Computed values

Task: estimate the vdW-DF2 result for chalcopyrite silver gallium telluride.
Answer: computed E_g 0.00 eV
As measured, it has a band gap of 1.35 eV (chalcopyrite).

Q: What does HSE06 give for Sr2ZrTiO6 [I4/m]?
A: The computed E_g is 4.26 eV.

Task: estimate the rev-vdW-DF2 result for SnZnSe₂ [No. 99].
Answer: computed E_g 0.00 eV

Task: estimate the PBEsol result for WTaSe₄ [No. 187].
Answer: computed E_g 0.00 eV

Task: estimate the PBE0@PBE result for Ga₂AlP₃ [No. 156].
Answer: computed E_g 2.93 eV

Task: estimate the HSE06@PBE result for In₂TeSe [No. 8] (-1.6% uniaxial deformation along [100]).
Answer: computed E_g 0.82 eV

Q: What does HSE06@PBE give for rhombohedral cesium germanium trichloride [No. 160] (+0.75% uniaxial deformation along [1-100])?
A: The computed E_g is 2.80 eV.

Task: estimate the r2SCAN result for Sn2GePb2 [Imm2].
Answer: computed E_g 0.00 eV

Q: What does PBEsol give for MnFe₂Ni₉ [No. 164] (+1.5% uniaxial deformation along [11-20])?
A: The computed E_g is 0.00 eV.

Q: What does PBE give for LiSrGaP₂ [No. 119] (-2% uniaxial deformation along [110])?
A: The computed E_g is 0.81 eV.

Q: What does HSE06@PBE give for GaAlN2 [P3m1] (-1.6% biaxial strain in the (0001) plane)?
A: The computed E_g is 4.09 eV.

Task: estimate the r2SCAN result for GeSiO₄ [No. 109] (under biaxial strain of +1% in the (001) plane).
Answer: computed E_g 3.69 eV